First-principles data

When KTlO2 in P63/mmc, No. 194 is calculated with AK13, the mean clamped-ion dielectric constant is 4.218 and the directionally averaged long-wavelength refractive index is 2.054.

When TiPtZn in P-3m1 is calculated with PBEsol+SOC (remark: doubtful: it includes the strain energy of another functional's geometry), the formation energy from the elements is -0.7 eV atom⁻¹.

When Sc3Ga2Al2N7 in R-3m, No. 166 is calculated with PET-OMat-S (machine-learned potential), the formation energy from the elements is -1.2 eV atom⁻¹.

When Mn4Al4Si3Ge in I4mm, No. 107 is calculated with HSE, the calculated energy band gap is 0.0 eV.

When TaW2Mo2C5 in P3m1 is calculated with r²SCAN, the V/N is 11 Å3/atom.

We ran HSE on VGe2 in I4/mmm, No. 139 and found that its V/N is 14 Å3/atom.

We ran GGA-PBEsol on YZrCu2Sn2 in P-6m2, No. 187 (remark: without LO-TO splitting) and found that its top zone-centre optical mode is 220 cm^-1.

When MgTe in F-43m is calculated with r²SCAN, the compression modulus is 38 GPa.